* AgBa₂ [I4/mcm, #140]: DFT-PBEsol resistivity times mean free path, ρλ (in the basal plane) 19.52 10⁻¹⁶ Ω m², resistivity times mean free path, ρλ (along c) 20.17 10⁻¹⁶ Ω m², Poisson's ratio (Hill average) 0.320, longitudinal speed of sound in a polycrystal 2.268 km/s, transverse speed of sound in a polycrystal 1.166 km/s, elastic Debye temperature 113.3 K
* ordered HfIn₀.₅Al₀.₅ [I4̄m2, #119]: DFT-r2SCAN resistivity times mean free path, ρλ (in the basal plane) 37.97 10⁻¹⁶ Ω m², resistivity times mean free path, ρλ (along c) 21.87 10⁻¹⁶ Ω m²
* PdNiGa [P4/nmm]: DFT-PBEsol resistivity times mean free path, ρλ (in the basal plane) 9.134 10⁻¹⁶ Ω m², resistivity times mean free path, ρλ (along c) 10.63 10⁻¹⁶ Ω m², Poisson's ratio (Hill average) 0.408
* IrPt [R-3m]: DFT (LDA) resistivity times mean free path, ρλ (in the basal plane) 4.336 10⁻¹⁶ Ω m², resistivity times mean free path, ρλ (along c) 3.832 10⁻¹⁶ Ω m²
* PtCuTiMg [I4̄m2, #119], in the MgTiIrPt lattice: DFT-r2SCAN resistivity times mean free path, ρλ (in the basal plane) 11.66 10⁻¹⁶ Ω m², resistivity times mean free path, ρλ (along c) 16.36 10⁻¹⁶ Ω m²
* ZnInMgSr [R3m, #160], in the SrMgAgZn lattice: DFT-r2SCAN resistivity times mean free path, ρλ (in the basal plane) 15.69 10⁻¹⁶ Ω m², resistivity times mean free path, ρλ (along c) 20.12 10⁻¹⁶ Ω m²
* Rh₃V₂Nb [P4/mmm, #123]: DFT-PBEsol resistivity times mean free path, ρλ (in the basal plane) 5.256 10⁻¹⁶ Ω m², resistivity times mean free path, ρλ (along c) 7.909 10⁻¹⁶ Ω m², Poisson's ratio (Hill average) 0.323, longitudinal speed of sound in a polycrystal 6.209 km/s, transverse speed of sound in a polycrystal 3.174 km/s, elastic Debye temperature 440.4 K
* Au5Cd [P-62m]: DFT-PBEsol resistivity times mean free path, ρλ (in the basal plane) 9.493 10⁻¹⁶ Ω m², resistivity times mean free path, ρλ (along c) 8.826 10⁻¹⁶ Ω m², Poisson's ratio (Hill average) 0.408, longitudinal speed of sound in a polycrystal 3.352 km/s, transverse speed of sound in a polycrystal 1.319 km/s, elastic Debye temperature 172.0 K